Simulation summary

| Crystal | Case | Functional | Remark | Result |
|---|---|---|---|---|
| monoclinic HfO₂(001)/amorphous SiO₂ stack | interstitial H (charge -1; 0.8 Å into the amorphous SiO2 from the interface; nearest its centre are H at 0.0 Å, Si at 1.5 Å and O at 2.2 Å) in a stack | PBEsol on HSE06 geometries | atoms' shifts narrowly missed their lab check; one small model of the interface | initial-state Hf 4f binding-energy shift caused by the defect (one atom 3.3 Å from the defect's centre) -0.39 eV; initial-state Si 2p binding-energy shift caused by the defect (one atom 3.5 Å from the defect's centre) -0.64 eV |
| a-HfO₂/a-Al₂O₃ stack | O vacancy (charge +2; 1.0 Å into the amorphous Al2O3 from the interface; nearest its centre are Al at 1.6 Å, O at 1.6 Å and O at 2.1 Å) in a stack | PBEsol on HSE06 geometries | atoms' shifts narrowly missed their lab check; one small model of the interface; includes a wider rearrangement of the stack | initial-state Hf 4f binding-energy shift caused by the defect (one atom 2.5 Å from the defect's centre) 0.37 eV; initial-state O 1s binding-energy shift caused by the defect (one atom 2.6 Å from the defect's centre) 0.07 eV; initial-state O 1s binding-energy shift caused by the defect (one atom 2.9 Å from the defect's centre, the lower in value of 2 sorts there) -0.04 eV; initial-state O 1s binding-energy shift caused by the defect (one atom 2.9 Å from the defect's centre, the higher in value of 2 sorts there) 0.50 eV; initial-state O 1s binding-energy shift caused by the defect (one atom 3.0 Å from the defect's centre) 0.27 eV; initial-state Al 2p binding-energy shift caused by the defect (one atom 3.2 Å from the defect's centre) 0.45 eV |